Computed values

* freestanding (011)-oriented monoclinic ZrO₂ (P21/c) thin film with a thickness of 8 cation layers, 5 H₂O adsorbed on each surface per 38 Å² cell: r2SCAN+rVV10 (remark: this method missed its lab check) surface energy (mean of both faces, relative to the crystal and free H2O at 0 K) -0.85 J/m², energy change from the bare film (per H2O taken up, negative if favorable) -1.254 eV
* polar o-phase (Pca21) Hf₀.₅Zr₀.₅O₂ (110) film with 12 layers of metal ions and vacuum on both sides, polarization along the c axis, alternating Hf/Zr layers, bare surfaces: PBEsol on r2SCAN+rVV10 geometries (remark: not checked against measurements) surface energy (mean of both faces) 1.59 J/m², energy relative to the bulk monoclinic (P21/c) phase 361.0 meV per cation, energy of the crystal that it was cut from relative to the bulk monoclinic (P21/c) phase 55.8 meV per cation, magnitude of the difference between its faces' vacuum levels 0.01 eV
* free-standing α-Al₂O₃(112̄0) slab (corundum, R3̄c) with 6 cation layers, planes indexed in a 4.8 × 4.8 × 13.0 Å lattice, strained by +2% along both in-plane axes, bare surfaces: PBEsol on r2SCAN+rVV10 geometries (remark: not checked against measurements) surface energy (mean of both faces, relative to the equally strained crystal) 2.14 J/m², energy relative to the bulk α (corundum, R-3c) phase without strain 424.1 meV per cation, energy of the equally strained crystal that it was cut from relative to the bulk α (corundum, R-3c) phase without strain 13.2 meV per cation, magnitude of the difference between its faces' vacuum levels 0.00 eV
* Al₃Ni₂ (P3̄m1, no. 164), (101̄2) facet, outer planes as cut: AlNi/AlNi/Al/AlNi at depths of 0.0/0.5/1.3/2.0 Å, axes: 4.0 × 4.0 × 4.9 Å: optB88-vdW//rev-vdW-DF2 (remark: not checked against measurements) surface energy (at mid-range chemical potentials) 2.49 J/m²
* polar o-phase (Pca21) HfO₂ (001) film with 3 layers of metal ions and vacuum on both sides, polarized along c, with F⁻ adsorbates on the positive surface and fluorine substituted for oxygen on the negative, each at a coverage of 1 per 26 Å²: one-shot HSE06 on r2SCAN+rVV10 orbitals and geometries (remark: not checked against measurements) surface energy (mean of both faces, relative to the crystal and free HF and H2O at 0 K) 1.06 J/m², energy relative to the bulk monoclinic (P21/c) phase and free HF and H2O at 0 K 651.4 meV per cation, energy of the crystal that it was cut from relative to the bulk monoclinic (P21/c) phase 71.9 meV per cation, energy change from the bare film (per pair of charges put on the faces, taking up HF and giving off H2O, negative if favorable) -3.967 eV, change in ionisation energy from the bare film (from the bulk band edge, mean of both faces) -0.07 eV
* 3-cation-layer CeO₂(110) slab (fluorite, Fm-3m) in vacuum, pristine surface: r2SCAN+rVV10 (remark: not checked against measurements) surface energy (mean of both faces) 1.50 J/m², energy relative to the bulk cubic (fluorite, Fm-3m) phase 1296.2 meV per cation, magnitude of the difference between its faces' vacuum levels 0.00 eV
* RhSi (Pnma), (111) surface, outer planes as cut: Si/Rh/Si2/Rh at depths of 0.0/0.2/0.3/0.4 Å, axes: 5.6 × 3.1 × 6.4 Å: optB88-vdW//rev-vdW-DF2 (remark: not checked against measurements) surface energy (at mid-range chemical potentials) 1.76 J/m²
* (112̄0) slab in vacuum with 10 cation layers cleaved from bulk wurtzite GaN (space group P6_3mc), 3 H₂O adsorbed on each surface per 29 Å² cell: one-shot HSE06 on r2SCAN+rVV10 orbitals and geometries (remark: the same calculation in r2SCAN+rVV10 missed its lab check) surface energy (mean of both faces, relative to the crystal and free H2O at 0 K) -0.98 J/m², energy change from the bare film (per H2O taken up, negative if favorable) -1.702 eV
* Rh₂Si (Pnma, no. 62), (111) facet, outer planes as cut: Rh/Rh/Si/Si at depths of 0.0/0.2/0.8/1.0 Å, axes: 5.5 × 3.9 × 7.4 Å: optB88-vdW//rev-vdW-DF2 (remark: not checked against measurements) surface energy (at mid-range chemical potentials) 2.15 J/m²